Calculations on the initial uptake of MoCl5 after the inhibitor (dimethylamino)trimethylsilane (100 Pa; a layer with a one-molecule gap in each cell wherever it stays) on bare Mo(110) surface relative to amorphous HfO₂ with 6.7 OH nm⁻² (precursor partial pressure 10 Pa) with transition-state theory on rev-vdW-DF2//r2SCAN+rVV10 (no better than guessing on published processes) (remark: this method missed its lab check on sticking probabilities; first steps on ideal surfaces, not a film's selectivity; one patch of a glass that a learned potential made; the limits are for a further step that takes 1 s or no time; this approach missed its lab check on selectivity; uptake on Mo(110) may be too high) yield a lower limit of log10 of the uptake rate on Mo(110) over that on HfO2 (250 °C) of 0.0 and a upper limit of log10 of the uptake rate on Mo(110) over that on HfO2 (250 °C) of 6.2.